{"compound": "MoAl₃", "space_group": "C2/m, No. 12", "system": "conduction-band electrons", "method": "HSE06+SOC", "peak τ-scaled power factor σS²/τ at 300 K [×10¹⁰ W/(m K² s)]": 7.5, "peak τ-scaled power factor σS²/τ at 600 K [×10¹⁰ W/(m K² s)]": 24, "peak τ-scaled power factor σS²/τ at 900 K [×10¹⁰ W/(m K² s)]": 41}
{"compound": "ZnInAlSe₄", "space_group": "I4̄, No. 82", "system": "conduction-band electrons", "method": "r2SCAN+SOC", "maximum PF/τ at 300 K with a Seebeck coefficient of at least 100 μV/K in magnitude [×10¹⁰ W/(m K² s)]": 1.8, "maximum PF/τ at 600 K with a Seebeck coefficient of at least 100 μV/K in magnitude [×10¹⁰ W/(m K² s)]": 5.0, "maximum PF/τ at 900 K with a Seebeck coefficient of at least 100 μV/K in magnitude [×10¹⁰ W/(m K² s)]": 15}